We ran r2SCAN meta-GGA on potassium tetrachloroaurate(III) (P2₁/c) (+1.6% uniaxial strain along [010]) and found that its longest K–neighbour distance in the first coordination sphere is 3.558 Å.

When Rh2Ga2Sn (P-3m1) is calculated with r2SCAN meta-GGA, the compression modulus is 142 GPa.

When NbGe2O6 (P-31m) is calculated with r2SCAN meta-GGA (remark: doubtful: a missing or small moment may come from starting with too little spin, or none), the compression modulus is 248 GPa.

We ran AM05 on Fe₂ZnSn₄ (R3̄m) (remark: not the ground state) and found that its net magnetization is 0.45 Bohr magnetons per atom.

We ran GGA-PBEsol on Hf₅TaVC₃ (P3m1) (at 1.5 GPa) and found that its net magnetization is 0.10 Bohr magnetons per atom.

When La₄CoBi₂ (P2₁/m) is calculated with r2SCAN meta-GGA, the crystallographic density Dx is 7.607 g/cc, the nearest-neighbor distance averaged over all atoms is 2.691 Å, the unit-cell edge length a is 6.978 Å, the length of lattice vector b is 6.947 Å, the lattice parameter c is 9.917 Å and the ∠(a, c) of the conventional cell is 110.3 deg.

When MgAg2MnO4 (P2/m) is calculated with GGA-PBEsol (remark: doubtful: the gap is so narrow that the bands may be inverted), the directional harmonic mean hole mass ⟨1/mh*⟩⁻¹ is 0.708 m₀.

When RbMgCrCl₆ (P312) (spins ferromagnetic) is calculated with r2SCAN meta-GGA, the unit-cell edge length a is 6.294 Å, the lattice parameter c is 7.384 Å, the crystallographic density Dx is 2.455 g/cc and the nearest-neighbor distance averaged over all atoms is 2.476 Å.